First-principles data

La6Gd2O11 (P6_3/mmc, hexagonal) by DFT-HSE06 → calculated band gap 0.9 eV
Ag3ScGeO5 (P-1) by DFT-r2SCAN → mean atomic volume 14 Å³/atom
Ba2Ti3V2O9 (Amm2) by r2SCAN+U → volumetric mass density 5.68 g/cm3, N(EF) 0.131 per eV per atom
TiAg2 (P6/mmm, hexagonal) by r2SCAN+D4 → magnetic moment 0.0 μB per atom
BiNi3O6 (Pnma) by r2SCAN+U+rVV10 → ΔEf -1.0 eV per atom
FeAsTe (P2_1/c, monoclinic) by DFT-r2SCAN → calculated band gap 0.0 eV
LiSiPS (Pca21) by DFT-r2SCAN → ΔEf -0.8 eV per atom
MnZn2P2 (P-3m1, trigonal) by r2SCAN+rVV10 → mean atomic volume 17 Å³/atom
Ta5AuC4 (P6_3/mmc, hexagonal) by DFT-r2SCAN → bulk modulus 280 GPa
SrTiSi4N7 (P6_3mc, hexagonal) by DFT-r2SCAN → volumetric mass density 4.07 g/cm3, energy relative to the most stable decomposition products 71 meV/atom, E_coh 5.89 eV per atom
Bi2GeS5 (R-3m) by r2SCAN+rVV10 → magnetic moment 0.0 μB per atom
Mn4GeSe2 (I4/mmm, tetragonal) by DFT-r2SCAN → bulk modulus 22 GPa